Cu$_2$Fe$_3$O$_8$Se$_2$Sr$_4$ (I4/mmm, no. 139) was studied in r²SCAN, where its square root of the per-axis mean-square displacement (MSD) of Sr at 0 K equals 0.041 Å, its square root of the per-axis mean-square displacement (MSD) of Cu at 0 K equals 0.053 Å, its square root of the per-axis mean-square displacement (MSD) of Fe at 0 K equals 0.038 Å, its square root of the per-axis mean-square displacement (MSD) of O at 0 K equals 0.062 Å and its square root of the per-axis mean-square displacement (MSD) of Se at 0 K equals 0.043 Å.

CaCu$_2$F$_8$Ga (C2/m, no. 12) was studied in r²SCAN (remark: has imaginary modes; may be too low, without LO-TO splitting), where its largest phonon frequency in the Brillouin zone equals 550 cm-1.

Within r²SCAN, In$_2$RhS$_4$ (Imma, no. 74) (600 K) (remark: metallic, and in good metals electrons carry most of the heat; the lattice part leaves out scattering by electrons, so may be too high) is found to have a lattice heat conductivity of 1.8 W/(m K), a lattice thermal conductivity without isotope scattering of 1.8 W/(m K), a lattice thermal conductivity κ$_L$ for 100 nm grains of 1.4 W/(m K), a lattice component of thermal diffusivity of 0.96 mm²/s, a constant-volume heat capacity of 1.90 MJ/(m³ K) and an anharmonic phonon line width in % of frequency (heat-capacity-weighted average) of 3.9.

V5Te4 (C2/m) was studied in r²SCAN, where its first moment of the normalized phonon density of states equals 163 cm-1, its Debye characteristic temperature from the first moment of the phonon spectrum equals 313 K, its widest gap in the phonon density of states equals 14 cm-1, its phonon zero-point energy E$_{ZP}$ equals 30.4 meV atom⁻¹ and its gravimetric heat capacity at constant volume (298 K) equals 0.277 J/(g K).

Within r²SCAN+rVV10, S$_2$SmTl (R-3m, no. 166) (remark: 4f levels left out) is found to have a calculated lowest direct bandgap of 2.59 eV, a calculated fundamental gap including spin–orbit effects of 1.76 eV and a calculated minimum direct band gap with spin-orbit coupling of 2.57 eV.

AlHLiO$_5$P (P-1, no. 2) was studied in r²SCAN, where its convex hull distance ΔE$_{hull}$ equals 0.0 meV atom⁻¹, its atomization energy per atom equals 5.34 eV per atom and its crystal density equals 3.02 g/cm³. In the lab, it shows a density of 3 g/cm³ (montebrasite, calculated from X-ray cell).

Within r²SCAN+rVV10, Ba$_{12}$FeS$_{20}$Si$_3$ (Pm, no. 6) is found to have a largest phonon frequency in the Brillouin zone of 570 cm-1, a highest LO phonon frequency at Γ of 568 cm-1, a first moment of the normalized phonon density of states of 186 cm-1, a Debye characteristic temperature from the first moment of the phonon spectrum of 356 K, a widest gap in the phonon density of states of 91 cm-1 and a phonon zero-point energy E$_{ZP}$ of 34.5 meV atom⁻¹.

Within r²SCAN with spin–orbit coupling, holes in the valence band of Ge$_2$O$_6$Ti (C2/c, no. 15) is found to have an absolute Seebeck coefficient S(T = 300 K) at doping level N = 1e+18 cm⁻³ of 685 μV/K, an absolute Seebeck coefficient S(T = 300 K) at doping level N = 1e+19 cm⁻³ of 487 μV/K, an absolute Seebeck coefficient S(T = 300 K) at doping level N = 1e+20 cm⁻³ of 293 μV/K and an absolute Seebeck coefficient S(T = 300 K) at doping level N = 1e+21 cm⁻³ of 122 μV/K.

kermesite (OS$_2$Sb$_2$) was studied in r²SCAN+rVV10, where its square root of the per-axis mean-square displacement (MSD) of Sb at 298 K equals 0.115 Å, its square root of the per-axis mean-square displacement (MSD) of O at 298 K equals 0.122 Å and its square root of the per-axis mean-square displacement (MSD) of S at 298 K equals 0.118 Å.

Within r²SCAN, ordered Mg$_{0.125}$Zn$_{0.875}$O (P3m1, no. 156) (remark: signs depend on the cell's orientation) is found to have a 33 component of the linear electro-optic tensor r of 3.71 pm/V, a 13 component of the linear electro-optic tensor r of -1.78 pm/V, a 51 component of the linear electro-optic tensor r of -1.50 pm/V and a 22 component of the linear electro-optic tensor r of 0.11 pm/V.

Within r²SCAN, Ba$_4$Lu$_6$O$_{13}$ (Iba2, no. 45) (remark: without LO-TO splitting) is found to have a highest Γ-point phonon frequency of 745 cm-1.

Within r²SCAN+U+rVV10, Cs$_4$FeO$_3$ (P-1, no. 2) is found to have a largest phonon frequency in the Brillouin zone of 589 cm-1, a highest LO phonon frequency at Γ of 589 cm-1, a first moment of the normalized phonon density of states of 165 cm-1, a Debye characteristic temperature from the first moment of the phonon spectrum of 317 K, a widest gap in the phonon density of states of 234 cm-1 and a phonon zero-point energy E$_{ZP}$ of 30.8 meV atom⁻¹.